Calculated properties

formula  space group  system  lab value  functional  remark  result
Cd1 Hg1 Se2  P3m1  (11-20) face, 4.4 Å film  -  DFT-LDA  -  valence band maximum below the vacuum level 5.95 eV
TiSiC2  P3m1  (11-20) surface, 6.5 Å film  -  DFT (PBE)  -  valence band maximum below the vacuum level 4.08 eV
Al12 Ir3 Ni2 Rh6 Ru1  Fmm2  -  -  DFT (PBE)  -  near-Fermi-level density of states (DOS, window half-width ≈ 0.4 eV) 0.334 states/eV per atom; alloy formation enthalpy from the Pmmm parent compounds Ru₂Rh₃NiAl₆ and Ir₂Rh₃NiAl₆ -8.610 meV per atom
Ga1 S1  -  neutral Ga-on-S antisite in a sheet, 36-atom cell  -  DFT-LDA  -  maximum site-projected spin moment 0.266 μB
Mo1 Si6 W2  Fmmm  (100) face, 4.5 Å film  -  SevenNet-0 (machine-learned potential)  -  γ_surf 1.37 J/m^2
Hf1 Se4 Si4 Zr3  I4mm  -  -  DFT-LDA  doubtful: it includes the strain energy of another functional's geometry  formation energy per atom -1.17 eV atom⁻¹
Ge10 Si5 Sn1  Imm2  -  -  PET-OMat-S (machine-learned potential)  -  Voigt–Reuss–Hill shear modulus 44.83 GPa; Hill Young's modulus EH 108.3 GPa; highest zone-center phonon frequency of the computed cell 418.6 1/cm; alloy formation enthalpy from the Amm2 parent compounds Sn₃Ge₅ and Si₃Ge₅ 19.21 meV per atom
wurtzite HgTe  -  (10-10) face, 4.0 Å film  -  r2SCAN+D4  doubtful: it includes the strain energy of another functional's geometry  γ_surf 0.19 J/m^2
ZrO2  P42/nmc  (100) surface, 9.0 Å film  ZrO2 (phase not stated): electron affinity 2.5 eV  PBE+D2  -  electron affinity 2.08 eV
Ca1 Mn1 Si1  P4/nmm  Si-site Al, 12.5% Al  -  DFT-LDA  -  near-Fermi-level density of states (DOS, window half-width ≈ 0.4 eV) 0.812 states/eV per atom; spin polarisation near the Fermi level -17.21 %; total spin magnetic moment of the cell 14.08 μB; maximum site-projected spin moment 1.938 μB
As2 Ca1 Co2  -  film, in (101) orientation,, about 11 Å thick (on the ordered crystal's own axes), with P for the outermost As  -  DFT (PBEsol)  -  near-Fermi-level density of states (DOS, window half-width ≈ 0.2 eV) 0.676 states/eV per atom; spin polarisation near the Fermi level 5.34 %; maximum site-projected spin moment 0.221 μB
C2 Hf4 N3 Zr1  Imm2  (010) face, 6.9 Å film  -  DFT (PBE)  -  ⟨dNN⟩ 2.232 angstrom; film thickness (nucleus to nucleus) 4.716 angstrom; shortest interatomic contact 2.167 angstrom